Relaxed structures from a DFT study of the aqueous oxidation of the Ge-Sn bond of Ge(OH)3-SnH3 (a cluster model of GeSn) by peracetic acid; 3 further explicit waters, multistep oxidation

They can include metastable forms and fragments. Learned potentials proposed many of the starting structures.

An intermediate (2 C, 1 Ge, 16 H, 9 O and 1 Sn atoms, singlet), relaxed in B3LYP-D4 in a continuum of water:
29
pbc="F F F"
O -1.6 0.829 2.507
Ge -0.81 -0.72 1.054
O -1.297 -1.844 2.392
O -2.267 -0.339 0.027
Sn 1.483 0.58 1.165
O -0.447 -2.11 -0.263
O 0.95 -2.424 -0.256
C 1.565 -2.146 -1.423
C 3.007 -2.55 -1.372
O 1.008 -1.632 -2.373
O -1.088 0.333 -2.375
O -1.837 3.051 1.076
O -0.401 2.72 -1.224
H -1.702 1.705 2.026
H -1.212 -2.761 2.087
H -2.825 0.349 0.422
H 2.476 -0.31 2.234
H 2.16 0.63 -0.399
H 1.18 2.144 1.771
H -1.631 0.079 -1.593
H 3.195 -3.271 -2.182
H 3.279 -2.992 -0.406
H 3.62 -1.655 -1.563
H -0.583 3.415 -1.873
H -0.372 -0.334 -2.381
H -1.459 3.833 1.506
H -2.475 0.614 2.87
H -1.316 2.938 0.238
H -0.601 1.869 -1.692
